DFT results

Q: What does DFT (r2SCAN) give for a (100)-oriented surface of cubic Ni2GaO4 in No. 227 (remark: on the NiO2 side of (100), with the saddle 0.23 eV below the gas)?
A: The r²SCAN barrier height Eb for dissociative chemisorption of gaseous NH3 is 0.00 eV.

Q: What does RPBE give for orthorhombic MgZnS2 in No. 33?
A: The Ead of H using RPBE is 1.79 eV.

Q: What does DFT (r2SCAN) give for an O interstitial defect in monoclinic HfZr4N in No. 15?
A: The single-atom oxygen binding energy in the host is 6.09 eV, the change in cell volume induced by one extra oxygen atom is -0.2 Å³ and the net cell magnetic moment change ΔM for one added O atom is 0.00 μB.

Task: estimate the the study of doping limits (r2SCAN+rVV10, against HSE06's band edges) result for orthorhombic HfGeTe3 in No. 62.
Answer: CBM energy minus n-type Fermi-level pinning energy 0.00 eV and p-type Fermi level limit above Ev -0.43 eV

Q: What does HSE06, as a correction to r2SCAN+rVV10 give for the (13-3) surface of AgSi2P3 in Cc?
A: The HSE06 depth of the valence band maximum below the vacuum level is 5.46 eV and the depth of the HSE06 conduction band minimum below the vacuum level is 4.58 eV.

Task: estimate the a search for hops corrected in HSE06 (with a learned potential, which alone relaxed some or all structures) result for cubic Cs2LiScCl6 in No. 225.
Answer: V_Cl hopping barrier E_mig for the easiest percolating pathway at the HSE06 level 0.78 eV

Q: What does DD-r2SCANH with spin-orbit coupling give for monoclinic MgZn2S3 in No. 9?
A: The excess of the smallest direct bandgap over the fundamental bandgap at the DD-r2SCANH level is 0.00 eV.

Task: estimate the DFT (r2SCAN) result for WTc2As12 in C2/c.
Answer: formation energy from the elements -0.11 eV per atom

Task: estimate the hybrid DFT (HSE06) result for monoclinic CuGeSiAs3 in No. 8.
Answer: calculated density 5.04 g/cm³ and energy relative to the most stable decomposition products 10 meV atom⁻¹

Q: What does r2SCAN+rVV10 give for orthorhombic H5BNCl in No. 36?
A: The ε_STH − ε_VBM is 2.51 eV and the hole self-trapping energy is 0.838 eV.

Q: What does DFT-PBEsol give for tetragonal Cu4O3 in No. 141?
A: The magnetic moment is 0.00 Bohr magnetons per atom.

Task: estimate the DFT (r2SCAN) result for orthorhombic Pr2Pt3Ga5 in No. 72.
Answer: calculated density 10.57 g/cm³, energy relative to the most stable decomposition products -27 meV atom⁻¹ and DOS(EF) 0.48 per eV per atom

Q: What does DFT (r2SCAN) give for a (130)-oriented surface of orthorhombic Hf3SiC in No. 63 (remark: on (130), next to Hf)?
A: The adsorption energy ΔE_ads of H2O dissociated into neighboring fragments, calculated with r2SCAN is -3.09 eV.

Task: estimate the derived from r2SCAN, and from the RPA on the lowest face (on RPBE's orbitals, with r2SCAN's relaxation) result for orthorhombic TaNi3 in No. 59.
Answer: shear modulus times atomic spacing, normalized by the random-phase approximation (RPA) surface energy 7.9

Q: What does DFT (r2SCAN) give for a (10-12)-oriented surface of hexagonal LaAuGe in No. 186?
A: The surface energy γ is 0.99 J/m².

Q: What does the study of adsorption in HSE06+D4 (starting from r2SCAN's structures) give for the (110) surface of CaCu2O4 in I41/a?
A: The HSE06-D4 adsorption energy of NH3 is -1.53 eV.

Q: What does DD-r2SCANH with spin-orbit coupling give for RbNa3Li12Si4O16 in I4/m?
A: The calculated Eg is 9.03 eV.

Task: estimate the hybrid DFT (HSE06) result for Bi6IrO12 in R-3.
Answer: calculated direct gap Eg^dir 1.57 eV

Q: What does r2SCAN+rVV10 give for a (100)-oriented surface of rocksalt SnTe?
A: The VBM depth below vacuum is 4.15 eV.

Task: estimate the r2SCAN+rVV10 result for a (111)-oriented surface of cubic HfZr3O in No. 221.
Answer: surface energy γ 2.10 J/m²

Q: What does DFT (r2SCAN) give for rhombohedral Ti6VO12 in No. 148?
A: The calculated Eg is 0.00 eV.

Q: What does DFT-PBEsol give for B19 WIr?
A: The modulus of rigidity is 203 GPa and the elastic modulus is 513 GPa.

Task: estimate the DFT (r2SCAN) result for hexagonal LaMnNi4 in No. 187.
Answer: magnetic moment 0.83 Bohr magnetons per atom

Task: estimate the DFT (r2SCAN) result for hexagonal CeAuGe in No. 186.
Answer: calculated density 9.77 g/cm³, energy relative to the most stable decomposition products -120 meV atom⁻¹, cohesive energy 4.67 eV per atom and DOS(EF) 0.08 per eV per atom